Computed values

silver vanadium chloride AgV2Cl8 (C2/m, No. 12) | r2SCAN+U+rVV10 | formation energy -1.12 eV/atom